Calculated properties

Mg2CdZnTe4 (P3m1); PET-OMAD-S+D3(BJ) (machine-learned potential); minimum optical phonon frequency ω_min at the Γ point (imaginary modes negative) 24.74 cm⁻¹
K2RuMoO6 (P4/mmm, #123); PET-OMat-S (machine-learned potential); minimum optical phonon frequency ω_min at the Γ point (imaginary modes negative) 106.3 cm⁻¹
W2SeTe3, freestanding sheet, uniaxially strained in-plane by +3%, normal to a shortest lattice vector, remaining dimensions unchanged; DFT-PBE; minimum optical phonon frequency ω_min at the Γ point (imaginary modes negative) 69.94 cm⁻¹
Hg2SeS (P-4m2, #115); SevenNet-l3i5 (machine-learned potential); minimum optical phonon frequency ω_min at the Γ point (imaginary modes negative) 18.89 cm⁻¹
Ga4SbAs3 (P-43m, #215), fixed In4SbAs3 cell; BLYP (remark: doubtful); minimum optical phonon frequency ω_min at the Γ point (imaginary modes negative) 70.26 cm⁻¹
PtAuPd2Zn4 (Pmmm, #47); PET-OMat-S (machine-learned potential); minimum optical phonon frequency ω_min at the Γ point (imaginary modes negative) 70.78 cm⁻¹
K2GeF6 (P-3m1); DFT-PBEsol; minimum optical phonon frequency ω_min at the Γ point (imaginary modes negative) 67.12 cm⁻¹
hexagonal magnesium diboride; MACE-MPA-0 (machine-learned potential); minimum optical phonon frequency ω_min at the Γ point (imaginary modes negative) 327.8 cm⁻¹
NbRuCoAl (P4mm, #99), biaxially strained by -0.8% in the (001) plane; SevenNet-0 (machine-learned potential) (remark: doubtful: it relaxed to a cell whose proportions differ from the given one's by over 8%); minimum optical phonon frequency ω_min at the Γ point (imaginary modes negative) 89.21 cm⁻¹
CsGeI2Br (Pmmm, #47), biaxially strained by +2% in the (001) plane; DFT-r2SCAN; minimum optical phonon frequency ω_min at the Γ point (imaginary modes negative) -133.3 cm⁻¹
Al5As3Sb2 (C2, #5); PET-OMAD-S+D3(BJ) (machine-learned potential); minimum optical phonon frequency ω_min at the Γ point (imaginary modes negative) 83.73 cm⁻¹
PbZnTe2 (P-4m2, #115); PET-OMat-S (machine-learned potential); minimum optical phonon frequency ω_min at the Γ point (imaginary modes negative) 33.79 cm⁻¹
tetragonal hafnium oxide, under 2 GPa; DFT-PBE (remark: doubtful); minimum optical phonon frequency ω_min at the Γ point (imaginary modes negative) 83.43 cm⁻¹
BiSbTe3 (R3m, #160), biaxially strained by -2.25% in the (0001) plane; vdW-DF-C09; minimum optical phonon frequency ω_min at the Γ point (imaginary modes negative) 49.37 cm⁻¹
CaMg7Ge4 (P-43m), on the lattice of CaMg7Si4; DFT-PBE; minimum optical phonon frequency ω_min at the Γ point (imaginary modes negative) 104.6 cm⁻¹
Ni2Al3 (P-3m1), on the lattice of Pt2Al3; DFT-r2SCAN; minimum optical phonon frequency ω_min at the Γ point (imaginary modes negative) 151.0 cm⁻¹
Hg5Se2Te3 (I-4m2); PET-OMAD-S (machine-learned potential); minimum optical phonon frequency ω_min at the Γ point (imaginary modes negative) 12.29 cm⁻¹
K2Li2OI2 (I4/mmm, #139); SevenNet-0 (machine-learned potential); minimum optical phonon frequency ω_min at the Γ point (imaginary modes negative) -67.96 cm⁻¹
pyrochlore Lu2Zr2O7; DFT-PBEsol; minimum optical phonon frequency ω_min at the Γ point (imaginary modes negative) 15.67 cm⁻¹; direction-averaged optical dielectric constant 4.933; static refractive index n(0) averaged over directions 2.221; extraordinary minus ordinary refractive index 0.000
In2SeS (P-3m1), -4.5% biaxial strain in the (0001) plane; PET-OMAD-S+D3(BJ) (machine-learned potential); minimum optical phonon frequency ω_min at the Γ point (imaginary modes negative) 14.49 cm⁻¹
CdMg3O4 (Pm, #6); MACE-MPA-0 (machine-learned potential); minimum optical phonon frequency ω_min at the Γ point (imaginary modes negative) 84.10 cm⁻¹
WMo3S8 (Pmm2, #25); PET-OMat-S+D3(BJ) (machine-learned potential); minimum optical phonon frequency ω_min at the Γ point (imaginary modes negative) 26.04 cm⁻¹
wurtzite lanthanum nitride (P63mc, #186); DFT-PBEsol; minimum optical phonon frequency ω_min at the Γ point (imaginary modes negative) 89.34 cm⁻¹
ZrCoP (F-43m); DFT-PBE; minimum optical phonon frequency ω_min at the Γ point (imaginary modes negative) 257.2 cm⁻¹
InAl2GaO6 (R3, #146); MACE-MPA-0 (machine-learned potential); minimum optical phonon frequency ω_min at the Γ point (imaginary modes negative) 159.8 cm⁻¹
Li2SnMoO6 (R-3, #148); PET-OMAD-S (machine-learned potential); minimum optical phonon frequency ω_min at the Γ point (imaginary modes negative) 145.9 cm⁻¹
SnPb2S3 (Immm, #71), biaxially strained by +3% in the (001) plane; PET-MAD-S 1.6 (machine-learned potential); minimum optical phonon frequency ω_min at the Γ point (imaginary modes negative) -131.8 cm⁻¹
ZrSSe (P3m1); GFN1-xTB (tight binding) (remark: doubtful: it relaxed to a cell whose proportions differ from the given one's by over 8%); minimum optical phonon frequency ω_min at the Γ point (imaginary modes negative) 124.4 cm⁻¹
MoSTe (R3m, #160), [1-100] axis strained uniaxially by -1%; PET-OMat-S+D3(BJ) (machine-learned potential); minimum optical phonon frequency ω_min at the Γ point (imaginary modes negative) 158.2 cm⁻¹
AlB2-type titanium diboride (P6/mmm, #191), under 4 GPa; DFT-PBE; minimum optical phonon frequency ω_min at the Γ point (imaginary modes negative) 522.0 cm⁻¹
WO3 (Pm-3m), -0.8% biaxial strain in the (110) plane; DFT (LDA) (remark: doubtful); minimum optical phonon frequency ω_min at the Γ point (imaginary modes negative) -321.9 cm⁻¹
CdCl2-type CoCl2 (R-3m); rVV10; minimum optical phonon frequency ω_min at the Γ point (imaginary modes negative) 151.4 cm⁻¹